Simulation summary

We ran DFT (r2SCAN) on trigonal Al2Ge2Sr in #164 and found that its reflectivity for light of wavelength 450 nm is 50 %, its reflectivity for light of wavelength 550 nm is 44 %, its reflectivity for light of wavelength 633 nm is 43 % and its reflectivity for light of wavelength 650 nm is 43 %.
When NiRh6Pt in P4/mmm is calculated with DFT (r2SCAN), the reflectivity for light of wavelength 450 nm is 74 %, the reflectivity for light of wavelength 550 nm is 79 %, the reflectivity for light of wavelength 633 nm is 80 % and the reflectivity for light of wavelength 650 nm is 80 %.
We ran DFT (r2SCAN) on monoclinic Sn2SrZn in #11 and found that its reflectivity for light of wavelength 450 nm is 53 %, its reflectivity for light of wavelength 550 nm is 47 %, its reflectivity for light of wavelength 633 nm is 48 % and its reflectivity for light of wavelength 650 nm is 48 %.
When orthorhombic BCuTi in #63 is calculated with DFT (r2SCAN), the reflectivity for light of wavelength 450 nm is 48 %, the reflectivity for light of wavelength 550 nm is 51 %, the reflectivity for light of wavelength 633 nm is 49 % and the reflectivity for light of wavelength 650 nm is 49 %.
When tetragonal NiPtZn2 in #123 is calculated with DFT (r2SCAN), the reflectivity for light of wavelength 450 nm is 54 %, the reflectivity for light of wavelength 550 nm is 58 %, the reflectivity for light of wavelength 633 nm is 61 % and the reflectivity for light of wavelength 650 nm is 62 %.
When tetragonal BiGaIn14 in #123 is calculated with DFT (r2SCAN), the reflectivity for light of wavelength 450 nm is 87 %, the reflectivity for light of wavelength 550 nm is 88 %, the reflectivity for light of wavelength 633 nm is 87 % and the reflectivity for light of wavelength 650 nm is 87 %.
When tetragonal Al2Sr in #129 is calculated with DFT (r2SCAN), the reflectivity for light of wavelength 450 nm is 59 %, the reflectivity for light of wavelength 550 nm is 64 %, the reflectivity for light of wavelength 633 nm is 62 % and the reflectivity for light of wavelength 650 nm is 61 %.
We ran DFT (r2SCAN) on tetragonal CoNi2V in #123 and found that its reflectivity for light of wavelength 450 nm is 69 %, its reflectivity for light of wavelength 550 nm is 67 %, its reflectivity for light of wavelength 633 nm is 68 % and its reflectivity for light of wavelength 650 nm is 68 %.
When tetragonal CuPd2Zr3 in #123 is calculated with DFT (r2SCAN), the reflectivity for light of wavelength 450 nm is 29 %, the reflectivity for light of wavelength 550 nm is 60 %, the reflectivity for light of wavelength 633 nm is 67 % and the reflectivity for light of wavelength 650 nm is 68 %.
We ran DFT (r2SCAN) on IrPd3Al4 in R3 and found that its reflectivity for light of wavelength 450 nm is 42 %, its reflectivity for light of wavelength 550 nm is 49 %, its reflectivity for light of wavelength 633 nm is 54 % and its reflectivity for light of wavelength 650 nm is 54 %.
When orthorhombic Si2Te2Ti5 in #64 is calculated with DFT (r2SCAN), the reflectivity for light of wavelength 450 nm is 41 %, the reflectivity for light of wavelength 550 nm is 45 %, the reflectivity for light of wavelength 633 nm is 50 % and the reflectivity for light of wavelength 650 nm is 50 %.
We ran r2SCAN+rVV10 on monoclinic Ba2NRhZn in #11 and found that its reflectivity for light of wavelength 450 nm is 41 %, its reflectivity for light of wavelength 550 nm is 39 %, its reflectivity for light of wavelength 633 nm is 40 % and its reflectivity for light of wavelength 650 nm is 41 %.